Q: What does HSE06 give for white tin (Sn) (+1.6% biaxial strain in the (100) plane)?
A: The minimum optical phonon frequency ω$_{min}$ at the Γ point (imaginary modes negative) is 45.63 cm^-1.

Q: What does PET-OMat-S (machine-learned potential) give for Al$_2$In$_2$PSb$_3$ (space group R3m) (-2% biaxial strain in the (0001) plane)?
A: The E$_{strain}$ is 6.986 meV/atom and the mean in-plane normal stress in the tension-positive convention is -1.862 GPa.

Task: estimate the PBEsol result for Al$_3$CuNiPt (space group P4mm).
Answer: enthalpy of formation -0.6 eV per atom

Q: What does HSE06 give for NiSiO3 (space group R-3) (-0.75% uniaxial strain along [0001])?
A: The average strain perpendicular to the loading direction is 0.149 %.